compound  space group  system  theory  remark  result
V2Mn  P-3m1  -  PET-OMat-S (machine-learned potential)  -  shear modulus (VRH average) 68.54 GPa; Young's modulus E in the Hill approximation 185.5 GPa; C11 294.7 GPa; C12 155.7 GPa; C13 180.3 GPa; C33 275.8 GPa
W2Co3Al3  P4mm  -  MACE-MPA-0 (machine-learned potential)  -  shear modulus (VRH average) 82.82 GPa; Young's modulus E in the Hill approximation 214.6 GPa; C11 244.5 GPa; C12 150.5 GPa; C13 137.4 GPa; C33 234.3 GPa
YLa3O6  R-3  -  r2SCAN meta-GGA  -  shear modulus (VRH average) 50.85 GPa; Young's modulus E in the Hill approximation 129.9 GPa; C11 212.0 GPa; C12 94.88 GPa; C13 53.15 GPa
Mo2IrGe2  P4/mbm  -  MACE-MPA-0 (machine-learned potential)  -  shear modulus (VRH average) 70.32 GPa; Young's modulus E in the Hill approximation 190.1 GPa; C11 332.3 GPa; C12 201.3 GPa; C13 184.5 GPa; C33 210.4 GPa
ZnSc2GeN4  I-42m  with the lattice vectors of ZnGa2GeN4  N12  -  shear modulus (VRH average) 35.20 GPa; Young's modulus E in the Hill approximation 101.0 GPa; C11 275.6 GPa; C12 251.4 GPa; C13 240.0 GPa
TiFeNiGa  F-43m  -  PET-OMat-S (machine-learned potential)  not the ground state  shear modulus (VRH average) 46.33 GPa; Young's modulus E in the Hill approximation 127.3 GPa; C11 183.8 GPa; C12 159.8 GPa; C44 103.9 GPa; VRH Poisson's ratio 0.374
La3Cu2  I4/mmm  -  SevenNet-l3i5 (machine-learned potential)  doubtful: it relaxed to a cell whose proportions differ from the given one's by over 8%  shear modulus (VRH average) 12.11 GPa; Young's modulus E in the Hill approximation 33.20 GPa; C11 60.32 GPa; C12 29.83 GPa; C13 34.19 GPa; C33 69.27 GPa
Ba2SrCdTe4  Imma  Imma order with 62% unlike pairs  PET-OMat-S (machine-learned potential)  -  shear modulus (VRH average) 12.12 GPa; Young's modulus E in the Hill approximation 32.05 GPa; maximum zone-centre vibrational frequency of the computational cell 130.3 cm-1; E − E(P2/m ordering) 10.69 meV atom⁻¹; VRH Poisson's ratio 0.323; longitudinal sound velocity vl (polycrystalline) 2.977 km/s
Bi3O4Cl  P4/mmm  with the lattice vectors of Bi3O4Br  GGA-PBEsol  -  shear modulus (VRH average) 24.46 GPa; Young's modulus E in the Hill approximation 64.24 GPa; C11 138.2 GPa; C12 73.38 GPa; C13 21.22 GPa
TlLiIrCl6  P312  -  MACE-MPA-0 (machine-learned potential)  doubtful: it relaxed to a cell whose proportions differ from the given one's by over 8%  shear modulus (VRH average) 5.57 GPa; Young's modulus E in the Hill approximation 14.43 GPa; C11 23.19 GPa; C12 11.61 GPa; C13 6.90 GPa; C33 14.31 GPa
IrYF6  R-3  -  GGA-PBEsol  -  shear modulus (VRH average) 14.16 GPa; Young's modulus E in the Hill approximation 24.82 GPa; C11 24.63 GPa; C12 -15.70 GPa; C13 7.24 GPa
Mg2Ge2P3As  C2  -  PET-MAD-S 1.6 (machine-learned potential)  -  shear modulus (VRH average) 30.96 GPa; Young's modulus E in the Hill approximation 79.89 GPa; VRH Poisson's ratio 0.290; longitudinal sound velocity vl (polycrystalline) 5.639 km/s; isotropic aggregate VS 3.066 km/s; Debye temperature from elastic constants 359.2 K
Ti2Mo5Co  Pmmm  -  PET-OMat-S (machine-learned potential)  -  shear modulus (VRH average) 71.44 GPa; Young's modulus E in the Hill approximation 192.2 GPa; VRH Poisson's ratio 0.345; longitudinal sound velocity vl (polycrystalline) 5.897 km/s; isotropic aggregate VS 2.868 km/s; Debye temperature from elastic constants 387.6 K
ZnMg3S4  P-43m  -  MACE-MPA-0 (machine-learned potential)  -  shear modulus (VRH average) 9.91 GPa; Young's modulus E in the Hill approximation 24.64 GPa; C11 28.87 GPa; C12 9.52 GPa; C44 10.07 GPa; VRH Poisson's ratio 0.243
Zr3IrCoNiAl3  P-62c  -  SevenNet-0 (machine-learned potential)  -  shear modulus (VRH average) 21.42 GPa; Young's modulus E in the Hill approximation 61.12 GPa; maximum zone-centre vibrational frequency of the computational cell 275.1 cm-1; E − E(P-6 ordering) -7.219 meV atom⁻¹; VRH Poisson's ratio 0.426; longitudinal sound velocity vl (polycrystalline) 4.756 km/s
Hg2Zn5Se7  I-4m2  -  GGA-PBEsol  -  shear modulus (VRH average) 23.17 GPa; Young's modulus E in the Hill approximation 61.67 GPa; C11 97.20 GPa; C12 31.97 GPa; C13 51.75 GPa